Calculated properties

When WMo3S8 (P-6m2) (+1.5% uniaxial strain along [11-20], other dimensions held) is calculated with HSE06@PBE, the theoretical VBM–CBM gap is 1.26 eV.
When In$_{2}$Na (I4/mmm) is calculated with PBE+D3, the theoretical VBM–CBM gap is 0.00 eV.
We ran PBEsol on Zn$_{3}$SeTe$_{2}$ (C2/m) and found that its theoretical VBM–CBM gap is 0.00 eV.
When rock-salt sodium hydride (biaxially strained by +1% in the (001) plane) is calculated with HSE06@PBE, the theoretical VBM–CBM gap is 4.81 eV.
We ran HSE06 on TaSbSe$_{5}$ (Pm) (under an applied pressure of 12 GPa) and found that its theoretical VBM–CBM gap is 0.00 eV.
When ordered Ga$_{0.5}$Al$_{0.5}$As (Cm) is calculated with LDA, the theoretical VBM–CBM gap is 0.74 eV.
When B2 RuSc (Pm$\bar{3}$m) is calculated with PW91, the theoretical VBM–CBM gap is 0.00 eV.
We ran HSE06 on ordered Zr$_{0.25}$Ti$_{0.75}$O$_{2}$ (Pm) and found that its theoretical VBM–CBM gap is 4.50 eV.